Calculated properties

According to SevenNet-l3i5 (machine-learned potential), O_N (site 4 of 4) in HfTi2N3 (space group P2/m, monoclinic) (1 in 12) has a ΔE_sub of -1.3 eV.

According to PET-OMat-S (machine-learned potential), Ba2Mg4PbSb3 (space group P-4m2, tetragonal) (remark: doubtful: the cell and its end members may not have kept one structure) has a BaMg2Pb2–BaMg2Sb2 mixing energy (P4/nmm endmembers as reference) of 1.356 meV/atom.

At the DFT-PBE level, Ta_W in C11b WSi2 (1 in 9) (remark: doubtful: it includes the strain energy of another functional's geometry) shows a ΔE_sub of -0.3 eV.

At the DFT-HSE06 level, a Pb6S3SeTe2(100) slab (space group C2/m, monoclinic) (13.2 Å film) shows a theoretical band-gap energy of 1.5 eV.

At the DFT-PBE level, O substituting for N (site 4 of 4) in Ge3Si3N8 (space group Imm2) (1 in 16) shows a ΔE_sub of -0.8 eV.

According to GLLB-SC, a two-dimensional (2D) nanosheet of W2SSe3 (space group C2/m, monoclinic) (1 layer) has a theoretical band-gap energy of 2.2 eV.

At the DFT-PBE level, Hf3Zr2N5 (space group R-3m, rhombohedral) shows an a-axis lattice constant of 3.230 Å and a cell length c of 39.55 Å.

At the DFT-PBE level, BaSrRh4Ge4 (space group C2/m, monoclinic) (remark: doubtful: it includes the strain energy of another functional's geometry) shows a formation energy per atom of -0.6 eV per atom.

At the DFT-PBE level, a Nb2WMo(010) slab (space group Cmm2, orthorhombic) (6.9 Å film) shows an electron work function of 4.6 eV.

According to DFT-r2SCAN, an InAlP2(11-20) slab (space group R3m, rhombohedral) (6.0 Å film) has an IP of 5.7 eV.

At the r2SCAN+D3(BJ) level, V_N× in Ta2CN (space group P3m1, trigonal) (36-atom cell) shows a DOS near EF (about ±0.4 eV) of 0.383 states/eV per atom.

At the rigid-ion Morse (force field) level, a ZnSnO3(001) slab (space group C2/m, monoclinic) (6.0 Å film) shows an E_surf of 1.1 J m-2.

At the PW91 level, a TaNb(010) slab (space group Cmme, orthorhombic) (9.4 Å film) shows a DOS near EF (about ±0.2 eV) of 1.435 states/eV per atom.

At the DFT-PBE level, a Ti2CN(11-20) slab (space group R-3m, rhombohedral) (9.1 Å film) shows an electron work function of 3.6 eV.

At the revTPSS level, V_O× (site 2 of 6) in WReO6 (space group Cmmm, orthorhombic) (24-atom cell, from the pure elements) (remark: doubtful: it includes the strain energy of another functional's geometry) shows a defect formation enthalpy ΔHf of 4.0 eV.

At the MACE-MPA-0 (machine-learned potential) level, C_N in 2H-AlN (1 in 18) shows a ΔE_sub of 3.5 eV.